First-principles data

ordered K0.75Rb0.25Br in Cmmm was studied in DFT-PBEsol, where its aggregate shear-wave velocity V_S equals 1.616 km/s and its θ_D^el equals 161.8 K.
La3YP4 in Pm-3m was studied in DFT-PBEsol, where its aggregate shear-wave velocity V_S equals 3.091 km/s and its θ_D^el equals 346.7 K.
Pb4Se2TeS in Cm was studied in DFT-PBEsol, where its aggregate shear-wave velocity V_S equals 1.876 km/s and its θ_D^el equals 202.6 K.
Zr8SeS3 in Imm2 was studied in PET-MAD-S 1.6 (machine-learned potential), where its aggregate shear-wave velocity V_S equals 2.839 km/s and its θ_D^el equals 343.3 K.
In4N2PSb in Cm was studied in DFT-PBEsol, where its aggregate shear-wave velocity V_S equals 1.992 km/s and its θ_D^el equals 238.4 K.
Within MACE-MPA-0 (machine-learned potential), Rh2InSn3 in Fmm2 is found to have an aggregate shear-wave velocity V_S of 2.166 km/s and a θ_D^el of 265.3 K.
Within DFT-PBEsol, ordered CaAs0.25P2.75 in P1 is found to have an aggregate shear-wave velocity V_S of 2.943 km/s and a θ_D^el of 350.7 K.
TaVCu6Zn4 in I4/mmm was studied in MACE-MPA-0 (machine-learned potential), where its aggregate shear-wave velocity V_S equals 2.128 km/s and its θ_D^el equals 300.9 K.
RuRh3Au4 in C222 was studied in PET-OMat-S (machine-learned potential), where its aggregate shear-wave velocity V_S equals 1.898 km/s and its θ_D^el equals 252.9 K.
Sr2Al2Si2P3N3 in P1 was studied in PET-OMAD-S (machine-learned potential), where its aggregate shear-wave velocity V_S equals 3.993 km/s and its θ_D^el equals 517.7 K.
Ti6Mo3WAl2 in I4mm was studied in EAM (force field) (remark: doubtful: it relaxed to a cell whose proportions differ from the given one's by over 8%), where its aggregate shear-wave velocity V_S equals 2.883 km/s and its θ_D^el equals 374.6 K.
NaAgN2O6 in R-3 was studied in DFT-PBEsol, where its aggregate shear-wave velocity V_S equals 1.854 km/s and its θ_D^el equals 267.6 K.
Ba4AsBr4Cl in Immm was studied in DFT-PBEsol, where its aggregate shear-wave velocity V_S equals 1.634 km/s and its θ_D^el equals 161.8 K.
Ca3La3AsP2S3 in Cm was studied in PET-MAD-S 1.6 (machine-learned potential), where its aggregate shear-wave velocity V_S equals 3.033 km/s and its θ_D^el equals 336.4 K.
Mo4Ir3Rh in I4/mmm was studied in PET-OMAD-S (machine-learned potential), where its aggregate shear-wave velocity V_S equals 3.246 km/s and its θ_D^el equals 441.1 K.
CsRbHfBr6 in I-4 was studied in PET-MAD-S 1.6 (machine-learned potential), where its aggregate shear-wave velocity V_S equals 1.171 km/s and its θ_D^el equals 118.5 K.
MgZn3S3Te in Pmn2_1 was studied in DFT-PBEsol, where its aggregate shear-wave velocity V_S equals 2.449 km/s and its θ_D^el equals 291.5 K.
Within DFT (r2SCAN), SrMg5N2Sb2 in I4/mmm is found to have an aggregate shear-wave velocity V_S of 3.675 km/s and a θ_D^el of 458.0 K.
Zn2Sn2AsBiSb2 in C2 was studied in SevenNet-l3i5 (machine-learned potential), where its aggregate shear-wave velocity V_S equals 1.407 km/s and its θ_D^el equals 149.2 K.
ordered LaSe1.5S0.5 in Imm2 was studied in DFT-PBEsol, where its aggregate shear-wave velocity V_S equals 1.980 km/s and its θ_D^el equals 217.7 K.
Cu2InGaSeS3 in Cm was studied in PET-OMat-S (machine-learned potential), where its aggregate shear-wave velocity V_S equals 2.433 km/s and its θ_D^el equals 292.9 K.
Within MACE-MPA-0 (machine-learned potential), CaMgAgAuZn in C2221 is found to have an aggregate shear-wave velocity V_S of 1.230 km/s and a θ_D^el of 148.6 K.
ordered CdI0.5Cl2.5 in C2 was studied in hybrid DFT (HSE06), where its aggregate shear-wave velocity V_S equals 0.670 km/s and its θ_D^el equals 64.43 K.
Within DFT-PBEsol, CdHg3Sn4S4 in Cm is found to have an aggregate shear-wave velocity V_S of 1.137 km/s and a θ_D^el of 129.6 K.
Ti8NbVCo2 in I4/mmm was studied in PET-OMat-S (machine-learned potential) (remark: doubtful: it relaxed to a cell whose proportions differ from the given one's by over 8%), where its aggregate shear-wave velocity V_S equals 1.878 km/s and its θ_D^el equals 254.4 K.
Within PET-OMat-S+D3(BJ) (machine-learned potential), In2Ga3P4As in Imm2 is found to have an aggregate shear-wave velocity V_S of 2.859 km/s and a θ_D^el of 334.5 K.
Within PET-MAD-S 1.6 (machine-learned potential), Sc2Au2CuAg in I4/mmm is found to have an aggregate shear-wave velocity V_S of 2.011 km/s and a θ_D^el of 257.7 K.
Within MACE-MPA-0 (machine-learned potential), Cr2MoIr6Zn3 in Cmmm is found to have an aggregate shear-wave velocity V_S of 2.725 km/s and a θ_D^el of 376.0 K.
Ra3SrO4 in Cmmm was studied in DFT-PBEsol, where its aggregate shear-wave velocity V_S equals 2.115 km/s and its θ_D^el equals 253.2 K.
ordered InP0.25As0.75 in I-42m was studied in DFT (r2SCAN), where its aggregate shear-wave velocity V_S equals 2.384 km/s and its θ_D^el equals 261.2 K.
La5ScIn2N2 in I4/mmm was studied in DFT-PBEsol, where its aggregate shear-wave velocity V_S equals 2.617 km/s and its θ_D^el equals 297.7 K.
WMnCoGa in I4/mmm was studied in hybrid DFT (HSE06), where its aggregate shear-wave velocity V_S equals 2.737 km/s and its θ_D^el equals 395.2 K.